Simulation summary

Q: What does AM05 give for Co_Pd in Y₃Pd₂Zn (P4/mmm, no. 123) (1 out of 8)?
A: The mean density of states in a window of roughly ±0.4 eV centred on EF is 0.724 states/eV per atom.

Task: estimate the GGA-PBEsol result for Pd_Ir (next to 4 Ir, 6 Ta and 2 W) in Ta₃WIr₄ (Pmmm, no. 47) (1 out of 16).
Answer: mean density of states in a window of roughly ±0.4 eV centred on EF 0.636 states/eV per atom

Q: What does SevenNet-l3i5 (machine-learned potential) give for ThOsSi₃ (100) (I4mm, no. 107) (t_film = 12.6 Å)?
A: The γ_surf is 1.23 J/m^2.

Task: estimate the r²SCAN result for Ti2MoMn3 (P4/mmm).
Answer: ΔHf -0.06 eV/atom

Task: estimate the r2SCAN-L result for RhSeSO₈ (Cm, no. 8) (remark: doubtful: it includes the strain energy of another functional's geometry).
Answer: mixing energy relative to RhS₂O₈ and RhSe₂O₈ in the C2/m structure 2.427 meV atom⁻¹

Q: What does HISS+SOC give for Pb₂HgS₃ (001) (C2/m, no. 12) (t_film = 12.0 Å)?
A: The valence band maximum below the vacuum level is 5.18 eV.

Q: What does r²SCAN give for MgRuNiGa (110) (F4̄3m, no. 216) (t_film = 10.5 Å)?
A: The average nearest-neighbor distance ⟨dNN⟩ is 2.530 angstrom, the slab thickness between the outermost nuclei is 9.101 angstrom and the shortest interatomic distance is 2.451 angstrom.

Q: What does r²SCAN give for Ru₄Ni₃ (001) (C2/m, no. 12) (t_film = 22.8 Å)?
A: The average nearest-neighbor distance ⟨dNN⟩ is 2.532 angstrom, the slab thickness between the outermost nuclei is 21.63 angstrom and the shortest interatomic distance is 2.504 angstrom.

Task: estimate the HSE result for Au₂CuSn₄ (110) (C2/m, no. 12) (t_film = 7.7 Å).
Answer: work function 4.28 eV

Q: What does r²SCAN give for Zr_Rh⁰ in ZrRhAs (F4̄3m, no. 216) (24 atoms per supercell) (remark: doubtful: the moment doesn't fit the electron count, so bands are partly filled on this k-mesh)?
A: The net spin magnetisation per cell is 3.666 Bohr magnetons and the maximum local spin moment is 0.794 Bohr magnetons.

Task: estimate the r²SCAN result for V_Ba⁰ (site 2 of 2) in BaPdTe (P6̄m2, no. 187) (36 atoms per supercell).
Answer: calculated largest eigenvalue gap in the neighborhood of the Fermi level 0.234 eV and calculated occupied-unoccupied gap 0.000 eV

Task: estimate the N12 result for Sr₂LaRh (112̄0) (R3m, no. 160) (t_film = 4.1 Å) (remark: doubtful: it includes the strain energy of another functional's geometry).
Answer: γ_surf 0.48 J/m^2

Q: What does GGA-PBEsol give for the (100) surface of KMnCl3 (P4/mbm) (6.9 Å film) (remark: not the ground state)?
A: The maximum local spin moment is 4.388 Bohr magnetons.

Task: estimate the LDA result for NbSn₂PtS₈ (P2/m, no. 10).
Answer: mean density of states in a window of roughly ±0.4 eV centred on EF 0.295 states/eV per atom

Task: estimate the GGA-PBEsol result for the (100) surface of Sb2Te3 (Fdd2) (9.9 Å film).
Answer: work function 4.48 eV
Experiment gives Sb2Te3 (R-3m) a work function of 4.45 eV (bulk material value).

Q: What does PET-OMat-S (machine-learned potential) give for SrPd₄Bi₂ (I4/mcm, no. 140)?
A: The Hill-averaged shear modulus GH is 13.31 GPa, the VRH Young's modulus is 37.84 GPa, the c11 is 101.0 GPa, the c12 is 60.42 GPa, the c13 is 72.55 GPa and the c33 is 118.6 GPa.

Q: What does LDA give for Sb_S in Mg₆SSe₅ (C2/m, no. 12) (1 out of 4)?
A: The calculated largest eigenvalue gap in the neighborhood of the Fermi level is 0.872 eV and the calculated occupied-unoccupied gap is 0.000 eV.

Task: estimate the r²SCAN result for LaPt₂Zn₄ (P4₂/mnm, no. 136).
Answer: mean density of states in a window of roughly ±0.4 eV centred on EF 0.365 states/eV per atom

Task: estimate the r²SCAN result for Cu₄Ge₂SeS₅ (P1, no. 1).
Answer: ΔHf -0.40 eV/atom

Task: estimate the MS0 result for YS₂ (010) (C2/m, no. 12) (t_film = 8.5 Å).
Answer: calculated energy band gap 2.49 eV

Q: What does MS0 give for a two-dimensional crystal of PbClI (P3m1, no. 156) (2-layer) (remark: doubtful)?
A: The valence band maximum below the vacuum level is 6.71 eV.

Q: What does r2SCAN+D3(BJ)-ATM give for VInF₃ (010) (C2/m, no. 12) (t_film = 8.0 Å)?
A: The calculated energy band gap is 0.00 eV.

Task: estimate the EAM (force field) result for Ti₄Al₅ (110) (I4/mmm, no. 139) (t_film = 6.1 Å).
Answer: γ_surf 1.30 J/m^2

Task: estimate the HSE result for a neutral C vacancy (next to 1 Si and 3 Ti) in Ti2Si3C5 (Imm2) (50-atom cell).
Answer: calculated largest eigenvalue gap in the neighborhood of the Fermi level 1.018 eV and calculated occupied-unoccupied gap 0.166 eV